DFT results

When the neutral Sn vacancy (next to 3 Au and 8 Pd) in AgPd₆AuSn₄ [P3̄m1, No. 164] (periodic cell with 36 atoms) is calculated with DFT (PBE), the N(E) within ~0.4 eV of EF is 0.433 states/eV per atom.
We ran r2SCAN meta-GGA on a substitutional Bi impurity at the Sn site (next to 2 C) in SnSi₂CGe₂ [Cm, No. 8] (16.7% Bi-doped) and found that its N(E) within ~0.4 eV of EF is 0.156 states/eV per atom.
When the neutral Se vacancy (site 1 of 4) in TaMoSe₄ [Cm, No. 8] (periodic cell with 36 atoms) is calculated with DFT-LDA, the N(E) within ~0.4 eV of EF is 0.453 states/eV per atom.
We ran DFT (PBEsol) on a substitutional Te impurity at the Sb site (site 2 of 5) in In₂Ga₄PSb₅ [Pm, No. 6] (1 in every 10 substituted) and found that its N(E) within ~0.4 eV of EF is 0.120 states/eV per atom.
We ran DFT (PBE) on a substitutional As impurity at the Si site (next to 5 Si and 5 Ti) in Ti₂GeSi₃ [C2, No. 5] (5.56% As-doped) and found that its N(E) within ~0.4 eV of EF is 0.348 states/eV per atom.
When Tl [Cmcm, No. 63] is calculated with DFT (PBEsol), the N(E) within ~0.4 eV of EF is 0.435 states/eV per atom, the intraband plasma frequency ωp (isotropic average) is 7.821 eV and the orientation-averaged ρλ product is 10.66 10⁻¹⁶ Ω m².
We ran r2SCAN meta-GGA on PdCuIn₄ [I422, No. 97] and found that its N(E) within ~0.4 eV of EF is 0.392 states/eV per atom.
We ran DFT (PBEsol) on Pt₃Ni₃Al₂ [Pmmm, No. 47] (biaxially strained by +2.4% in the (001) plane) and found that its N(E) within ~0.4 eV of EF is 0.818 states/eV per atom, its spin polarization P close to the Fermi level is -20.15 % and its maximum local spin moment is 0.281 μ_B.
We ran DFT (PBEsol) on the neutral Ti vacancy (next to 6 N) in Ti₃CN₂ [P3̄m1, No. 164] (periodic cell with 24 atoms) and found that its N(E) within ~0.4 eV of EF is 0.250 states/eV per atom.
We ran TPSS on Si₃C [R3̄m, No. 166] and found that its N(E) within ~0.4 eV of EF is 0.157 states/eV per atom.
We ran DFT-LDA on a neutral Y vacancy in YSc4N5 [I4/mmm] (50-atom cell) and found that its N(E) within ~0.4 eV of EF is 0.211 states/eV per atom.
When Ni3In2S2 [R-3m] is calculated with DFT (PBEsol), the N(E) within ~0.4 eV of EF is 0.492 states/eV per atom.
When the neutral Zr vacancy in ZrTiH₂ [Pmmm, No. 47] (periodic cell with 32 atoms) is calculated with DFT (PBEsol), the N(E) within ~0.4 eV of EF is 0.619 states/eV per atom.
We ran LAK on C15 YRh₂ and found that its N(E) within ~0.4 eV of EF is 0.627 states/eV per atom.
We ran DFT (PBEsol) on SnSi₄C₃Ge₂ [Cm, No. 8] and found that its N(E) within ~0.4 eV of EF is 0.170 states/eV per atom.
When the neutral Si vacancy (next to 1 Co and 3 Ni) in CoNiSi₄ [Imma, No. 74] (periodic cell with 24 atoms) is calculated with DFT (PBEsol), the N(E) within ~0.4 eV of EF is 0.327 states/eV per atom.
When La₅Pb₃ [P6₃/mcm, No. 193] is calculated with RPBE, the N(E) within ~0.4 eV of EF is 1.067 states/eV per atom.
We ran r2SCAN meta-GGA on the neutral Nb vacancy (5-fold site) in Nb₃MoCN₂ [I4mm, No. 107] (periodic cell with 35 atoms) and found that its N(E) within ~0.4 eV of EF is 0.492 states/eV per atom.
We ran DFT (PBEsol) on Cs3K [Fm-3m] and found that its N(E) within ~0.4 eV of EF is 1.070 states/eV per atom and its mixing energy relative to Cs and K in the Im3̄m structure is 2.560 meV atom⁻¹.
When a neutral Ru interstitial in Zr2RuC [P63/mmc] (32-atom cell) is calculated with DFT-LDA, the N(E) within ~0.4 eV of EF is 0.652 states/eV per atom.
When HfMoCN [P3m1, No. 156] is calculated with DFT (PBE), the N(E) within ~0.4 eV of EF is 0.375 states/eV per atom.
We ran revPBE on the neutral Au vacancy in AuBeSb [Cmc2₁, No. 36] (periodic cell with 24 atoms) and found that its N(E) within ~0.4 eV of EF is 0.132 states/eV per atom.
When the neutral La vacancy in LaRh₃B₂ [P6/mmm, No. 191] (periodic cell with 36 atoms) is calculated with r²SCAN+SOC, the N(E) within ~0.4 eV of EF is 0.390 states/eV per atom.
When a substitutional N impurity at the O site (next to 3 Rh) in RhIrO₄ [Pmn2₁, No. 31] (12.5% N-doped) is calculated with DFT (PBEsol), the N(E) within ~0.4 eV of EF is 0.436 states/eV per atom.
When Pb substituting for In (site 4 of 4) in Pd2In2Bi [P3m1] (8.33% Pb) is calculated with r2SCAN meta-GGA, the N(E) within ~0.4 eV of EF is 0.392 states/eV per atom.
We ran DFT (PBE) on SnGe [Fmmm, No. 69] (biaxially strained by +3% in the (001) plane) and found that its N(E) within ~0.4 eV of EF is 0.474 states/eV per atom.
We ran PBE+D3(BJ) on a substitutional P impurity at the S site (site 1 of 4) in NbMo₃S₈ [Pmm2, No. 25] (1 in every 16 substituted) and found that its N(E) within ~0.4 eV of EF is 0.293 states/eV per atom.
We ran AM05 on a neutral Mo vacancy (next to 8 Al and 2 Ni) in Mo2CuNiAl8 [P4/mmm] (24-atom cell) and found that its N(E) within ~0.4 eV of EF is 0.384 states/eV per atom.
When PtSeTe [P3m1, No. 156] is calculated with PBE+D3(BJ), the N(E) within ~0.4 eV of EF is 0.333 states/eV per atom.
When a substitutional O impurity at the N site (next to 4 Nb and 2 Ta) in Ta₂NbN₃ [Amm2, No. 38] (1 in every 15 substituted) is calculated with DFT (PBEsol), the N(E) within ~0.4 eV of EF is 0.086 states/eV per atom.
When a neutral C-on-Si antisite (site 3 of 4) in TaSi₄C₅ [P3m1, No. 156] (periodic cell with 40 atoms) is calculated with r2SCAN meta-GGA, the N(E) within ~0.4 eV of EF is 0.169 states/eV per atom.
We ran DFT-LDA on a neutral interstitial H atom in omega-Ti (periodic cell with 36 atoms) and found that its N(E) within ~0.4 eV of EF is 1.117 states/eV per atom.